Computed values

[r2SCAN] In3Al3As4Bi2 (space group No. 8): mean distance from the Bi site to its 4 nearest neighbours = 2.751 Å
[HSE06+D3] CdBiO2F (space group No. 11): mean distance from the Bi site to its 4 nearest neighbours = 2.194 Å
[r2SCAN] In3AlP3Bi (space group No. 6): mean distance from the Bi site to its 4 nearest neighbours = 2.760 Å
[r2SCAN] Be2Si2P3Bi (space group No. 5): mean distance from the Bi site to its 4 nearest neighbours = 2.521 Å
[r2SCAN] Hg3BiI3 (space group No. 6): mean distance from the Bi site to its 4 nearest neighbours = 2.820 Å